DFT results

compound; functional; remark; result
K(110)/anti-rutile-type Ti2N(111) interface; r²SCAN+rVV10; -; "interface separation energy 0.770 J m⁻²; work of adhesion (limited to the metal's work of cohesion) 0.265 J m⁻²; equilibrium contact angle 0 °; interfacial distance 2.91 Å"
film of orthorhombic Si2N2O(110) on trigonal SrMg2N2(10-11); r²SCAN+rVV10; -; "work of separation per unit area 2.09 J m⁻²; shortest interatomic distance across the interface 1.75 Å; interface dipole (ID) 3.43 eV"
film of rutile-type IrO2(100) on orthorhombic perovskite YScO3(001), lattice match 2; r²SCAN+rVV10; this method failed a lab check: work of separation; work of separation per unit area 3.54 J m⁻²
film of cubic BaSe(100) on cubic Na2Se(110), lattice match 2; r²SCAN+rVV10; -; "work of separation per unit area 0.368 J m⁻²; shortest interatomic distance across the interface 2.89 Å; interface dipole (ID) -0.168 eV"
film of rhombohedral MoS2(0001) on tetragonal LaOF(101); r²SCAN+rVV10; -; "work of separation per unit area 0.358 J m⁻²; shortest interatomic distance across the interface 2.94 Å; interface dipole (ID) 0.105 eV"
film of hexagonal Ti(10-10) on trigonal BaMg2Sb2(10-11); r²SCAN+rVV10; this method failed a lab check: work of separation; work of separation per unit area 1.59 J m⁻²
Fm-3m NaBr(100) on Fm-3m LiI(100); r²SCAN+rVV10; -; "work of separation per unit area 0.424 J m⁻²; shortest interatomic distance across the interface 2.83 Å; interface dipole (ID) -0.638 eV"
W(110) on ZnWO4(010) (wolframite structure); r²SCAN+rVV10; this method failed a lab check: a work of adhesion's change between two substrates; "interface separation energy 1.63 J m⁻²; work of adhesion (limited to the metal's work of cohesion) 1.63 J m⁻²; equilibrium contact angle 126 °"
film of tetragonal AlGaAs2(001) [zincblende (100)] on B3 BeTe(100), lattice match 2; r²SCAN+rVV10; -; "work of separation per unit area 1.91 J m⁻²; shortest interatomic distance across the interface 2.26 Å; interface dipole (ID) -0.277 eV"
film of hexagonal Ru(10-10) on orthorhombic MgB4(001); r²SCAN+rVV10; this method failed a lab check: work of separation; work of separation per unit area 5.72 J m⁻²
film of hexagonal PbI2(0001) [4H polytype] on trigonal BeF2(10-11); r²SCAN+rVV10; -; "work of separation per unit area 0.194 J m⁻²; shortest interatomic distance across the interface 2.59 Å; interface dipole (ID) -0.522 eV"
film of B1 LiF(100) on tetragonal PbF4(001); r²SCAN+rVV10; -; "work of separation per unit area 0.157 J m⁻²; shortest interatomic distance across the interface 2.46 Å; interface dipole (ID) -0.360 eV"
C2/c Nb2O5(111) on C2/c Ta2O5(111), fit 2; r²SCAN+rVV10; -; "work of separation per unit area 2.20 J m⁻²; shortest interatomic distance across the interface 2.01 Å; interface dipole (ID) -0.126 eV"
film of tetragonal Ba2PbO4(110) on cubic CdTe(110); r²SCAN+rVV10; -; "work of separation per unit area 0.594 J m⁻²; shortest interatomic distance across the interface 2.19 Å; interface dipole (ID) -0.672 eV"
film of cubic LuRh2(100) on hexagonal AlN(11-20); r²SCAN+rVV10; this method failed a lab check: work of separation; work of separation per unit area 2.92 J m⁻²
film of cubic RbCl(100) on cubic KCl(100); r²SCAN+rVV10; -; "work of separation per unit area 0.387 J m⁻²; shortest interatomic distance across the interface 3.18 Å; interface dipole (ID) -0.150 eV"